Simulation summary

* the aqueous cleavage of the Zr-O bond of Zr(OH)3-OZr(OH)3 (a cluster model of ZrO2) by HF2⁻, 1 further explicit water, etchant at 1 mol/L, a path on which the metal first binds the new group: LC-ωPBE-D3(BJ)/SMD//B3LYP-D4 (remark: this method missed its lab check; includes the metal's uptake of water; the metal may hold too few waters; with so few waters the separated reactants lie too high, so the etchant seems too reactive; forms with a further bridge, which can be much lower, were left out) Gibbs energy of the reactant complex relative to the separated reactants (25 °C) 0.1 kJ/mol, Gibbs energy of the first transition state relative to the separated reactants (Zr-F forms, 25 °C) 13.2 kJ/mol, Gibbs energy of the first intermediate relative to the separated reactants (with the bond whole and a new group other than water on the metal, 25 °C) -58.5 kJ/mol, Gibbs energy of the second transition state relative to the separated reactants (Zr-F forms, 25 °C) -35.7 kJ/mol, Gibbs energy of the second intermediate relative to the separated reactants (with the bond whole and a new group other than water on the metal, 25 °C) -113.4 kJ/mol, Gibbs energy of the third transition state relative to the separated reactants (H transfer, 25 °C) -57.3 kJ/mol
* the aqueous cleavage of the B-O bond of B(OH)2-OSi(OH)3 (a cluster model of borosilicate glass) by F⁻, no further explicit waters, etchant at 1 mol/L, associative path: ωB97M-V/SMD//B3LYP-D4 (remark: this method missed its lab check; with so few waters the separated reactants lie too high, so the etchant seems too reactive) Gibbs energy of the reactant complex relative to the separated reactants (25 °C) -60.6 kJ/mol, Gibbs energy of the first transition state relative to the separated reactants (B-F forms, 25 °C) -27.9 kJ/mol, Gibbs energy of the intermediate relative to the separated reactants (adduct, 25 °C) -69.1 kJ/mol, Gibbs energy of the second transition state relative to the separated reactants (B-O breaks, 25 °C) 13.3 kJ/mol, Gibbs energy of the product complex relative to the separated reactants (25 °C) -29.7 kJ/mol
* Si-O bond-breaking step in wet etching of low-k SiCOH (modeled by the Si(CH₃)(OH)₂-OSiH₃ cluster) by aqueous OH⁻, 1 extra explicit H2O, 1 M etchant, associative mechanism: DLPNO-CCSD(T)/CBS//B3LYP-D4 plus ωB97M-V/SMD solvation (remark: this method missed its lab check; with so few waters the separated reactants lie too high, so the etchant seems too reactive) Gibbs energy of the reactant complex relative to the separated reactants (25 °C) -24.8 kJ/mol, Gibbs energy of the first transition state relative to the separated reactants (Si-O forms and H transfer, 25 °C) 31.2 kJ/mol, Gibbs energy of the intermediate relative to the separated reactants (adduct, 25 °C) 0.8 kJ/mol, Gibbs energy of the second transition state relative to the separated reactants (Si-O breaks, 25 °C) 6.8 kJ/mol, Gibbs energy of the product complex relative to the separated reactants (25 °C) -26.0 kJ/mol
* aqueous cleavage of the Al-O bond of [AlF2(H2O)3-OH2]⁺ by water, pure water, 3 explicit water molecules added, exchange of coordinated water with solvent: LC-ωPBE-D3(BJ)/SMD//B3LYP-D4 (remark: this method missed its lab check) Gibbs energy of the reactant complex relative to the separated reactants (25 °C) -8.5 kJ/mol